DFT results

crystal  system  theory  remark  result
GaN(10-10)-supported Nb_6 cluster (bare support)  lowest form found, unreacted with the surface  DFT-PBEsol  the same calculation in r2SCAN+rVV10 missed its lab check; a larger cell may hold a lower, longer shape; rests on an intact structure that is metastable against reacting with the surface; the program warned about an electronic state; the flat form isn't level  average energy per atom needed to remove all atoms of the cluster from the surface to vacuum as free atoms 6.17 eV
cobalt cluster (n = 4) on a bare alpha-phase MoO₃(010) substrate  lowest form found, unreacted with the surface  HSE06+D3(BJ)//r2SCAN+rVV10  the same calculation in r2SCAN+rVV10 missed its lab check; may include a change of the surface itself; an atom lies within the surface; the program warned about an electronic state  average energy per atom needed to remove all atoms of the cluster from the surface to vacuum as free atoms 2.91 eV; energy cost of dividing into two surface-bound clusters with 2 and 2 atoms -0.86 eV
a 6-atom Sn cluster on bare RuO2(110)  lowest form found, unreacted with the surface  DFT-PBEsol  the same calculation in r2SCAN+rVV10 missed its lab check; a larger cell may hold a lower, longer shape; the program warned about an electronic state; the slab's magnetism may be an artefact; the flat form isn't level  average energy per atom needed to remove all atoms of the cluster from the surface to vacuum as free atoms 3.99 eV